Calculated properties

adsorbed AlCl3 on bare Ag(111), molecularly adsorbed at 0.87 per nm² / rev-vdW-DF2 / shortest bond length between an Al atom of the adsorbate and an Ag atom of the surface 2.81 Å
bare TiN(100), O atom (bonded to Ti of the surface) of the adsorbed product of the step RuO4 → RuO3* + O*, coverage 0.86 per nm² / RPBE ΔSCF on r2SCAN+rVV10 geometries (remark: not checked against measurements; may be in another magnetic state; the product may have lower forms) / O 1s BE shift (after adding the work function of the surface without adsorbates, reference: O attached to Ru in RuO4 vapor) -7.75 eV
pristine W(110), reaction C6H13S* + H2O → HexSH + OH* at a full inhibitor layer of hexanethiol (bound by HexSH → C6H13S* + ½ H2; 6.1 per nm²), 1.48 nm² supercell / optB88-vdW//r2SCAN+rVV10 (remark: r2SCAN+rVV10 missed its lab check on layers' densities and losses; a higher saddle may lie on the way; an unconfirmed saddle; includes a rearrangement of the surface; the reference surface relaxed to a lower form; the saddle may be that of another motion) / surface reaction barrier starting from the adsorbed state 0.82 eV
IGZO (InGaZnO4) in P2/m, Rh_Ga defect, ordered cation arrangement, net magnetization 1 μB (q = +1), 2 μB (q = 0) / DD-r2SCAN + one-dimensional multiphonon theory with HSE06 coupling (remark: such values missed their lab check badly, and real capture can be far faster) / electron capture cross-section σn at 300 K via direct multiphonon emission, defect charge q = +1 before capture 3e-16 cm²
Cu_5 cluster on H-terminated 4H-SiC(0001) (one H per top-layer Si atom), lowest in energy among the heaped or upright isomers / r2SCAN+rVV10 / closest Cu···Cu contact within the cluster 2.31 Å / shortest bond length to surface H 1.57 Å / cluster net charge from Bader analysis 0.21 e / cluster net spin magnetic moment from Hirshfeld analysis 0.5 μB / metal–support adhesion energy of the whole cluster, with the free cluster held in its adsorbed shape (positive if bound) 1.90 eV
C–Hg pair (neutral atoms, isolated), lowest-energy state found, with respect to the isolated atoms / scalar-relativistic CCSD(T) (remark: not checked against measurements) / interaction potential at an internuclear distance of 0.5 Å 774.1 eV / interaction potential at an internuclear distance of 0.6 Å 436.3 eV / interaction potential at an internuclear distance of 0.7 Å 250.3 eV / interaction potential at an internuclear distance of 0.8 Å 147.4 eV / interaction potential at an internuclear distance of 0.9 Å 89.27 eV / interaction potential at an internuclear distance of 1 Å 55.28 eV
Ru(0001) with 1.0×10¹⁴ F/cm² on its terrace, etch step *RuO3 + *F → RuO3F(g) (the Ru is an adatom, and takes F from the terrace), 1.01 nm² surface cell / r2SCAN+rVV10 (remark: not checked against measurements; other bonds change too; the open-shell product is less sure) / Ea,overall (largest rise from any state to a later one, incl. desorption) 6.06 eV
HfO2 (amorphous, 6.7 surface OH per nm²), surface O atom (bonded to H and 3 Hf; 3.2 Å below the adsorbate-free surface's top heavy atom) beside reacted HI (split into I (on Hf) and H (on O)), adsorbed at a surface density of 0.84 × 10¹⁴ per cm² / PBEsol ΔSCF on r2SCAN+rVV10 geometries (remark: its lab check passed, but had no case like this; one small patch, and a learned potential made the glass; other products may be lower) / O 1s binding energy (referenced to the vacuum level of the adsorbate-free surface, calibrated to one measured line) 536.64 eV / O 1s relative binding energy (substrate line set to zero) 2.12 eV
α-quartz SiO2(0001) with 9.7 geminal silanols per nm², C atom (in C8H26N4Sn; bonded to 3 H and N; one of 8 alike) of reacted Sn(NMe2)4 (turned into C8H26N4Sn (with H2 from the slab, on O)), coverage 0.70 per nm² / r2SCAN ΔSCF on r2SCAN+rVV10 geometries (remark: not checked against measurements; other products may be lower) / C 1s core-level shift relative to C bonded to 3 H and N in gas-phase Sn(NMe2)4 0.64 eV / initial-state C 1s binding-energy shift vs. C bound to 3 H and N in gas-phase TDMASn 1.39 eV / final-state (screening) part of the C 1s shift (relative to C bonded to 3 H and N in gaseous Sn(NMe2)4) -0.75 eV
CoSi in P213, Co on Si's site / r2SCAN + dilute-defect thermodynamics (remark: not checked against measurements) / apparent defect formation energy at 300 °C, stoichiometric composition 1.10 eV / effective formation energy at 300 °C with 0.2 at.% excess Co 0.00 eV / effective formation energy at 300 °C with 0.2 at.% excess Si 3.30 eV
the gas-phase abstraction MoF6 + H → MoF5 + HF / transition-state theory with Eckart tunneling on CCSD(T)//ωB97X-D3(BJ) (remark: not checked against measurements; its basis overbinds saddles with such heavy atoms, so the barrier is probably too low) / log10 of the high-pressure-limit rate constant (cm³ molecule⁻¹ s⁻¹) at 100 °C -15.9 / log10 of the high-pressure-limit rate constant (cm³ molecule⁻¹ s⁻¹) at 200 °C -14.6 / log10 of the high-pressure-limit rate constant (cm³ molecule⁻¹ s⁻¹) at 300 °C -13.7 / log10 of the high-pressure-limit rate constant (cm³ molecule⁻¹ s⁻¹) at 400 °C -13.0
zinc selenide (ZnSe) in F-43m, cleavage along the (110) plane, separated between two adjacent mixed Zn–Se layers, originally 2.00 Å apart / r2SCAN / rigid-body separation energy E_sep at a crack opening of 0.15 Å 0.052 J/m2 / rigid-body separation energy E_sep at a crack opening of 0.3 Å 0.175 J/m2 / rigid-body separation energy E_sep at a crack opening of 0.45 Å 0.333 J/m2 / rigid-body separation energy E_sep at a crack opening of 0.6 Å 0.501 J/m2 / rigid-body separation energy E_sep at a crack opening of 0.8 Å 0.718 J/m2 / rigid-body separation energy E_sep at a crack opening of 1.05 Å 0.950 J/m2